At the HSE12 level, the (11-20) surface of ScVB4 (P6/mmm) (7.6 Å film) (remark: doubtful: it includes the strain energy of another functional's geometry) shows a surface energy of 3.5 J/m2.

At the DFT (PBEsol) level, the (11-20) surface plane of ScHfN (scandium hafnium nitride) (P3m1, no. 156) (6.4 Å thick film) shows a surface energy of 2.1 J/m2.

According to DFT (r2SCAN), the (11-20) surface plane of BaCuSb (barium copper antimonide) (P6$_{3}$/mmc, no. 194) (4.5 Å thick film) has a surface energy of 0.6 J/m2.

At the hybrid DFT (HSE06) level, a RbK2SnSb3(010) slab (Cm) (6.5 Å film) (remark: doubtful: it includes the strain energy of another functional's geometry) shows a surface energy of 0.3 J/m2.

According to WC, the (1 1 0) surface plane of B2 CsH (10.5 Å thick film) (remark: doubtful: it includes the strain energy of another functional's geometry) has a surface energy of 0.2 J/m2.

According to HSEsol, the (10-10) surface plane of intermetallic Mg$_{2}$Rh (P-62m, no. 189) (19.4 Å thick film) (remark: doubtful: it includes the strain energy of another functional's geometry) has a surface energy of 1.3 J/m2.

According to DFT (r2SCAN), the (11-20) surface plane of Pb$_{4}$SSe$_{2}$Te (R3m, no. 160) (10.8 Å thick film) has a surface energy of 0.4 J/m2.

At the r2SCAN+rVV10 level, the (101) surface of Y2CoAl4Ge2 (I4/mmm) (8.0 Å film) (remark: doubtful: it includes the strain energy of another functional's geometry) shows a surface energy of 1.7 J/m2.

According to SevenNet-0 (machine-learned potential), the (0 0 1) surface plane of MgZrSb (magnesium zirconium antimonide) (P4/nmm, no. 129) (14.7 Å thick film) has a surface energy of 0.3 J/m2.

According to MACE-MPA-0 (machine-learned potential), the (100) surface of HgZnSe2 (Pna21) (10.7 Å film) has a surface energy of 0.2 J/m2.

According to PET-OMAD-S (machine-learned potential), the (11-20) surface of RuPtAl4 (R-3m) (8.3 Å film) has a surface energy of 1.4 J/m2.

According to DFT (PBEsol), the (0 1 0) surface plane of Fe$_{3}$Si$_{4}$ (iron silicide) (C2/m, no. 12) (7.2 Å thick film) has a surface energy of 2.2 J/m2.

According to DFT (r2SCAN), the (1 1 0) surface plane of intermetallic Fe$_{4}$Co$_{3}$Pd (I4$_{1}$/amd, no. 141) (8.1 Å thick film) has a surface energy of 2.2 J/m2.

According to r2SCAN+SOC, the (11-20) surface plane of intermetallic RhPt$_{3}$ (R-3m, no. 166) (8.2 Å thick film) (remark: doubtful: it includes the strain energy of another functional's geometry) has a surface energy of 2.2 J/m2.

At the MS-PBEl level, the (100) surface of BaMgAuGa2 (Imm2) (11.1 Å film) (remark: doubtful: it includes the strain energy of another functional's geometry) shows a surface energy of 0.8 J/m2.

At the PET-MAD-S 1.6 (machine-learned potential) level, the (11-20) surface plane of intermetallic Ir$_{3}$Pt (R-3m, no. 166) (8.2 Å thick film) shows a surface energy of 2.6 J/m2.

At the DFT (r2SCAN) level, the (1 1 0) surface plane of AgTeSe$_{4}$ (P2/c, no. 13) (7.9 Å thick film) (remark: doubtful: it includes the strain energy of another functional's geometry) shows a surface energy of 0.1 J/m2.

According to MACE-MPA-0 (machine-learned potential), the (1 0 0) surface plane of Cu$_{2}$HfS$_{2}$Se (C2/m, no. 12) (9.2 Å thick film) has a surface energy of 0.2 J/m2.

At the hybrid DFT (HSE06) level, the (1 0 0) surface plane of intermetallic PtPd$_{4}$Bi (C2/m, no. 12) (9.3 Å thick film) (remark: doubtful: it includes the strain energy of another functional's geometry) shows a surface energy of 1.1 J/m2.

At the optB88-vdW level, the (10-11) surface plane of intermetallic Ba$_{2}$Ca$_{7}$ (P-31m, no. 162) (10.1 Å thick film) shows a surface energy of 0.7 J/m2.

At the vdW-DF3-opt2 level, the (0001) surface plane of Bi$_{2}$S$_{3}$ (bismuth sulfide) (R-3c, no. 167) (12.4 Å thick film) (remark: doubtful: it includes the strain energy of another functional's geometry) shows a surface energy of 0.5 J/m2.

At the DFT (r2SCAN) level, the (11-20) surface plane of VZrCN (R-3m, no. 166) (4.6 Å thick film) shows a surface energy of 2.7 J/m2.

According to HSE03, the (1 1 0) surface plane of intermetallic Sc$_{5}$RuPd$_{4}$ (P4/mmm, no. 123) (6.9 Å thick film) (remark: doubtful: it includes the strain energy of another functional's geometry) has a surface energy of 1.5 J/m2.

At the DFT (PBEsol) level, the (11-20) surface plane of BeCd$_{3}$S$_{2}$Te$_{2}$ (R3m, no. 160) (4.2 Å thick film) shows a surface energy of 0.3 J/m2.

According to DFT (r2SCAN), the (10-10) surface plane of intermetallic VAl$_{5}$ (P6$_{3}$22, no. 182) (12.6 Å thick film) (remark: doubtful) has a surface energy of 1.6 J/m2.

According to hybrid DFT (HSE06), the (11-20) surface plane of FrLuS$_{2}$ (francium lutetium sulfide) (R-3m, no. 166) (6.0 Å thick film) has a surface energy of 0.6 J/m2.

At the r2SCAN+SOC level, the (11-20) surface plane of WMoAl$_{2}$N$_{4}$ (tungsten molybdenum aluminum nitride) (P3m1, no. 156) (7.5 Å thick film) (remark: doubtful: it includes the strain energy of another functional's geometry) shows a surface energy of 1.7 J/m2.

At the MACE-MPA-0 (machine-learned potential) level, the (1 1 0) surface plane of Pb$_{3}$Sn$_{3}$SeTe$_{5}$ (P2/m, no. 10) (3.9 Å thick film) shows a surface energy of 0.3 J/m2.

According to HSEsol, the (11-20) surface plane of Ti$_{4}$SiC$_{2}$S (P-6m2, no. 187) (7.7 Å thick film) (remark: doubtful: it includes the strain energy of another functional's geometry) has a surface energy of 2.6 J/m2.

At the r2SCAN+SOC level, the (110) surface of RbAlS2 (Ama2) (7.8 Å film) (remark: doubtful: it includes the strain energy of another functional's geometry) shows a surface energy of 0.6 J/m2.

At the hybrid DFT (HSE06) level, the (1 0 0) surface plane of YGe$_{3}$ (yttrium germanide) (Cmcm, no. 63) (8.0 Å thick film) (remark: doubtful: it includes the strain energy of another functional's geometry) shows a surface energy of 1.2 J/m2.

At the DFT (PBEsol) level, the (100) surface of MgPt5Al2 (I4/mmm) (8.0 Å film) shows a surface energy of 1.9 J/m2.